When ordered Cs0.25K0.75Cl (C2/m) is calculated with DFT-PBE, the calculated widest gap near the Fermi level is 4.938 eV and the calculated gap between filled and empty levels is 4.938 eV.
We ran PBE0@PBE on CuPt-ordered Ga0.5Al0.5As (R3m) and found that its calculated widest gap near the Fermi level is 2.200 eV and its calculated gap between filled and empty levels is 2.200 eV.